beta-GaS, strained +1.2% in shear between [11̄00] and [0001]
functional: DFT (LDA)
remark: without LO-TO splitting
highest zone-center phonon frequency: 369 cm⁻¹
experimental value: unstrained GaS (β, P63/mmc): highest zone-centre phonon 360.7 cm⁻¹ (293 K, A1g, Raman-active modes, Raman scattering)

AgGa₂PdTi₂ (P6̄m2), at p = 12 GPa
functional: HSEsol
remark: without LO-TO splitting
highest zone-center phonon frequency: 323 cm⁻¹

ordered PbS₀.₄Te₀.₆ (C2/m)
functional: DFT-r2SCAN
remark: without LO-TO splitting
highest zone-center phonon frequency: 207 cm⁻¹

CdLiNbPt (F4̄3m)
functional: DFT-PBEsol
remark: without LO-TO splitting
highest zone-center phonon frequency: 391 cm⁻¹

Al₂As₄In₃P (R3m)
functional: DFT-PBEsol
remark: without LO-TO splitting
highest zone-center phonon frequency: 362 cm⁻¹

Cd₂HgS₂Se (R3m)
functional: DFT-r2SCAN
remark: without LO-TO splitting
highest zone-center phonon frequency: 281 cm⁻¹

As₂In₄NP (Cm)
functional: MACE-MPA-0 (machine-learned potential)
remark: without LO-TO splitting
highest zone-center phonon frequency: 433 cm⁻¹

AlAuTa (P6₃/mmc)
functional: HSE12
remark: without LO-TO splitting
highest zone-center phonon frequency: 335 cm⁻¹

CuGe₂HfPd (I4̄m2)
functional: DFT-PBEsol
remark: without LO-TO splitting
highest zone-center phonon frequency: 322 cm⁻¹

Co₂Si₃V (P4̄m2)
functional: DFT-HSE06
remark: without LO-TO splitting
highest zone-center phonon frequency: 412 cm⁻¹

Ag₂Pd₃Sn₂ (R3m)
functional: DFT-PBEsol
remark: without LO-TO splitting
highest zone-center phonon frequency: 197 cm⁻¹

N₉Sb (R3̄), at p = 8 GPa
functional: HSE06+D3(BJ)
remark: without LO-TO splitting
highest zone-center phonon frequency: 2314 cm⁻¹